1. Ba$_2$Pt$_3$AgSi$_4$ (P$\bar{4}$m2, #115): r²SCAN nearest neighbours (Pt–Si) 2.51 Å, nearest neighbours (Ag–Si) 2.58 Å, nearest neighbours (Ba–Si) 3.34 Å
2. RbAgPuBr$_6$ (P$\bar{3}$1c, #163): r²SCAN+U nearest neighbours (Pu–Br) 2.78 Å, nearest neighbours (Ag–Br) 2.88 Å, nearest neighbours (Rb–Br) 3.44 Å
3. Cs5I4Cl (Immm): r²SCAN+rVV10 nearest neighbours (Cs–Cl) 3.51 Å, nearest neighbours (Cs–I) 3.78 Å
4. W2Ru5AlB2 (P4/mbm): r²SCAN nearest neighbours (Ru–B) 2.13 Å, nearest neighbours (Ru–Al) 2.54 Å, nearest neighbours (W–B) 2.56 Å
5. Ag$_2$PuBr$_6$ (P2$_1$/c, #14): r²SCAN+rVV10 nearest neighbours (Ag–Br) 2.74 Å, nearest neighbours (Pu–Br) 2.75 Å
6. Cs$_2$RbSrF$_5$ (Immm, #71): r²SCAN nearest neighbours (Sr–F) 2.32 Å, nearest neighbours (Cs–F) 2.86 Å, nearest neighbours (Rb–F) 3.35 Å
7. Bi$_2$SbS$_4$Br (C2/m, #12): r²SCAN+rVV10 nearest neighbours (Bi–S) 2.70 Å, nearest neighbours (Sb–S) 2.73 Å, nearest neighbours (Bi–Br) 3.25 Å
8. W$_3$MnB$_3$ (Cmcm, #63): r²SCAN nearest neighbours (B–B) 1.87 Å, nearest neighbours (Mn–B) 2.11 Å, nearest neighbours (W–B) 2.32 Å